Simulation summary

## Sc2Au3P4 in P21/c
r2SCAN+rVV10 results
formation energy per atom: -0.7 eV atom⁻¹

## cubic BeAlB in #216
r2SCAN meta-GGA results
formation energy per atom: -0.1 eV atom⁻¹

## orthorhombic Bi₂WO₅(O₂) in #29
r2SCAN+rVV10 results
formation energy per atom: -1.6 eV atom⁻¹

## monoclinic NbO(SeO₃)F in #11
r2SCAN+rVV10 results
formation energy per atom: -2.1 eV atom⁻¹

## orthorhombic BaCrS₃ in #19
r2SCAN meta-GGA results
formation energy per atom: -1.4 eV atom⁻¹

## rhombohedral CdInSbTe in #160
r2SCAN+rVV10 results
formation energy per atom: -0.3 eV atom⁻¹

## monoclinic NiAuTe in #11
r2SCAN+rVV10 results
formation energy per atom: -0.1 eV atom⁻¹

## Cs9In5Si7O26 in P1
r2SCANh results
formation energy per atom: -2.4 eV atom⁻¹